r²SCAN run on Pd3S8 (space group R-3), N substituting for S (4-fold site), 1 in 24 finished: substitutional energy = 1.55 eV
GGA-PBEsol run on Pd2SnP (space group Pnma) finished: bulk modulus B_0 = 133 GPa